Calculated properties

an extra Au atom in amorphous Ta2N, relaxed from the largest voids, mean over sites by r²SCAN (remark: this method missed its lab check; a learned potential made the glass; other atoms move most in some hops; an estimate, as the glass settled further at some sites; some hops don't start from their lowest state; single hops understate the barrier to diffusion) => E_sol at the TS of the minimum-barrier hop (vs. bulk Au) 2.36 eV
wurtzite AlN (space group P6₃mc, hexagonal), Pt_Al, charge +2, spin 1/2, about Cs symmetry, nucleus: N with 3 Al at 1.94 to 1.95 Å and 1 Pt at 1.97 Å, 1.97 Å from the atom with the most spin by r2SCAN on HSE06 geometries => CQ(¹⁴N) 5.38 MHz, atomic spin population (Voronoi partitioning) 0.083 electrons